Computed values

| compound | system | theory | remark | result |
|---|---|---|---|---|
| amorphous InGaZnO$_{4}$ | O atom (bonded to 2 Ga and 1 Zn; 2.85 Å from the defect) at an O vacancy holding two H (charge 0; as two H on metals; the missing O was bonded to 1 Ga and 2 Zn; nearest metals Zn at 1.5 Å, Zn at 2.7 Å, Zn at 2.8 Å, Zn at 3.5 Å and Ga at 3.5 Å) | r²SCAN | such values missed their lab check; a learned potential made the glass; the structure isn't a minimum in HSE06; includes a lasting rearrangement of the glass | quadrupole coupling C_Q of ¹⁷O 5.27 MHz; field-gradient asymmetry η 0.79 |
| amorphous In-Ga-Zn-O (In:Ga:Zn = 2:2:1) | O atom (bonded to 1 In, 1 Ga and 2 Zn at 1.81 to 2.44 Å), pristine, quenched model 6 | r2SCAN with semicore states | such values missed their lab check; a learned potential made the glass | quadrupole coupling C_Q of ¹⁷O 2.94 MHz |
| amorphous In-Ga-Zn oxide (In:Ga:Zn = 1:3:6) | O atom (bonded to 1 Ga and 3 Zn; 3.84 Å from the defect) at an O vacancy holding one H (charge +1; as H on metal; the missing O was bonded to 1 In, 1 Ga and 1 Zn; nearest metals Ga at 2.0 Å, Zn at 2.3 Å, In at 2.7 Å, Zn at 3.3 Å and Zn at 3.5 Å) | LAK on r2SCAN geometries | such values missed their lab check; a learned potential made the glass; includes a lasting rearrangement of the glass | quadrupole coupling C_Q of ¹⁷O -1.28 MHz |
| amorphous In-Ga-Zn-O (In:Ga:Zn = 1:2:1) | O atom (bonded to 2 Ga and 1 Zn; to 1 In, 2 Ga and 1 Zn without the defect; 1.89 Å from the defect) at an O vacancy (charge +2; the missing O was bonded to 2 Ga and 1 Zn; nearest metals Zn at 2.2 Å, Ga at 2.3 Å, Ga at 2.3 Å, Ga at 3.0 Å and Ga at 3.2 Å) | r²SCAN | such values missed their lab check; a learned potential made the glass | quadrupole coupling C_Q of ¹⁷O 4.21 MHz; field-gradient asymmetry η 0.42 |